{"compound": "ordered Hf0.5Zr0.5O2", "space_group": "Pc", "system": "H_{i}-Al_{Zr} pair, polar orthorhombic phase, Hf and Zr in alternate (001) planes, charge -1, spin 1/2, about C1 symmetry, nucleus: H with 1 O at 0.98 Å and 1 Hf at 2.40 Å, part of the defect, 2.73 Å from the atom with the most spin", "method": "PBEsol on HSE06 geometries", "remark": "this charge is never the stable one", "¹H isotropic hyperfine coupling constant [MHz]": 15.3, "¹H dipolar hyperfine coupling T (A∥ = a_iso + 2T) [MHz]": 1.62, "N↑ − N↓ in the atom's Voronoi cell [electrons]": 0.009}
{"compound": "hexagonal La2O3", "system": "H_{i}-Si_{La} pair, charge +1, spin 1/2, about C1 symmetry, nucleus: H with 1 O at 0.97 Å and 2 La at 2.79 to 2.82 Å, part of the defect, 2.79 Å from the atom with the most spin", "method": "PBEsol on HSE06 geometries", "remark": "this charge is never the stable one; probably depends on the cell's size", "¹H isotropic hyperfine coupling constant [MHz]": 0.17, "¹H dipolar hyperfine coupling T (A∥ = a_iso + 2T) [MHz]": 0.77, "N↑ − N↓ in the atom's Voronoi cell [electrons]": 0.002}